[r²SCAN+SOC] KNaZnS₂ in C2/c, No. 15: valence spin splitting = 0.00 meV, valence spin splitting coefficient α = 0.00 eV Å, conduction spin splitting = 0.00 meV, conduction spin splitting coefficient α = 0.00 eV Å
[r²SCAN+SOC] P₄O₉ (tetraphosphorus nonaoxide) in R3̄c, No. 167: valence spin splitting = 0.00 meV, valence spin splitting coefficient α = 0.00 eV Å, conduction spin splitting = 0.00 meV, conduction spin splitting coefficient α = 0.00 eV Å
[r²SCAN+SOC] C₂₂H₂₈Cl₆O₉ in R3m, No. 160: valence spin splitting = 0.00 meV, conduction spin splitting = 0.00 meV
[r²SCAN+SOC] Ba4Te3S in Pmmm: valence spin splitting = 0.00 meV, valence spin splitting coefficient α = 0.00 eV Å, conduction spin splitting = 0.00 meV, conduction spin splitting coefficient α = 0.00 eV Å
[r²SCAN+SOC] Ca2Hf7O16 in R-3: valence spin splitting = 0.00 meV, valence spin splitting coefficient α = 0.00 eV Å, conduction spin splitting = 0.00 meV, conduction spin splitting coefficient α = 0.00 eV Å
[r²SCAN+SOC] Sr(BrO₃)₂ (strontium bromate) in Cc, No. 9: valence spin splitting = 2 meV, conduction spin splitting = 33 meV
[r²SCAN+SOC] ZrSn₂O₆ in P3̄1m, No. 162: valence spin splitting = 0.00 meV, valence spin splitting coefficient α = 0.00 eV Å, conduction spin splitting = 0.00 meV, conduction spin splitting coefficient α = 0.00 eV Å
[r²SCAN+SOC] Ag₂MgSiSe₄ in I4̄2m, No. 121: valence spin splitting = 0.00 meV, valence spin splitting coefficient α = 0.06 eV Å, conduction spin splitting = 0.00 meV, conduction spin splitting coefficient α = 0.05 eV Å
[r²SCAN+SOC] KBC₉N₃F₅ in P2₁/c, No. 14: valence spin splitting = 0.00 meV, valence spin splitting coefficient α = 0.00 eV Å, conduction spin splitting = 0.00 meV, conduction spin splitting coefficient α = 0.00 eV Å
[r²SCAN+SOC] Bi2PdO5 in Pnma: valence spin splitting = 0.00 meV, valence spin splitting coefficient α = 0.00 eV Å, conduction spin splitting = 0.00 meV, conduction spin splitting coefficient α = 0.00 eV Å
[r²SCAN+SOC] UO2(SeO3) in P21/m: valence spin splitting = 0.00 meV, valence spin splitting coefficient α = 0.00 eV Å, conduction spin splitting = 0.00 meV, conduction spin splitting coefficient α = 0.00 eV Å
[r²SCAN+SOC] C₇H₄N₄S in P2₁/c, No. 14: valence spin splitting = 0.00 meV, valence spin splitting coefficient α = 0.00 eV Å, conduction spin splitting = 0.00 meV, conduction spin splitting coefficient α = 0.00 eV Å
[r²SCAN+SOC] Ag₂SiTe₃ in Cmc2₁, No. 36: valence spin splitting = 30 meV, valence spin splitting coefficient α = 0.64 eV Å, conduction spin splitting = 5 meV, conduction spin splitting coefficient α = 0.35 eV Å
[r²SCAN+SOC] Zn2Ta2O7 in C2/c: valence spin splitting = 0.00 meV, valence spin splitting coefficient α = 0.00 eV Å, conduction spin splitting = 0.00 meV, conduction spin splitting coefficient α = 0.00 eV Å
[r²SCAN+SOC] C₂₂H₁₆N₆O₁₀Zn in P1̄, No. 2: valence spin splitting = 0.00 meV, valence spin splitting coefficient α = 0.00 eV Å, conduction spin splitting = 0.00 meV, conduction spin splitting coefficient α = 0.00 eV Å
[r²SCAN+SOC] Hg₂Mo₂TeO₉ in P2₁/c, No. 14: valence spin splitting = 0.00 meV, valence spin splitting coefficient α = 0.00 eV Å, conduction spin splitting = 0.00 meV, conduction spin splitting coefficient α = 0.00 eV Å
[r²SCAN+SOC] TlBa₂Nb₃O₁₀ in P4/mmm, No. 123: valence spin splitting = 0.00 meV, valence spin splitting coefficient α = 0.00 eV Å, conduction spin splitting = 0.00 meV, conduction spin splitting coefficient α = 0.00 eV Å
[r²SCAN+SOC] Sr₃SnH₂ in Cmcm, No. 63: valence spin splitting = 0.00 meV, valence spin splitting coefficient α = 0.00 eV Å, conduction spin splitting = 0.00 meV, conduction spin splitting coefficient α = 0.00 eV Å
[r²SCAN+SOC] Fr2AgSbCl6 in Fm-3m: valence spin splitting = 0.00 meV, valence spin splitting coefficient α = 0.00 eV Å, conduction spin splitting = 0.00 meV, conduction spin splitting coefficient α = 0.00 eV Å
[r²SCAN+SOC] Cu2ZnSnS4 in I-4: valence spin splitting = 0.00 meV, conduction spin splitting = 0.00 meV, conduction spin splitting coefficient α = 0.07 eV Å
[r²SCAN+SOC] SrMg₂ZnF₈ in Cmmm, No. 65: valence spin splitting = 0.00 meV, valence spin splitting coefficient α = 0.00 eV Å, conduction spin splitting = 0.00 meV, conduction spin splitting coefficient α = 0.00 eV Å
[r²SCAN+SOC] C₁₈H₁₆N₂O₂ in P1̄, No. 2: valence spin splitting = 0.00 meV, valence spin splitting coefficient α = 0.00 eV Å, conduction spin splitting = 0.00 meV, conduction spin splitting coefficient α = 0.00 eV Å
[r²SCAN+SOC] CsBiSe2 in R3m: valence spin splitting = 63 meV, conduction spin splitting = 0.00 meV, conduction spin splitting coefficient α = 0.05 eV Å
[r²SCAN+SOC] RbAg(SO4)2 in C2/m: valence spin splitting = 0.00 meV, valence spin splitting coefficient α = 0.00 eV Å, conduction spin splitting = 0.00 meV, conduction spin splitting coefficient α = 0.00 eV Å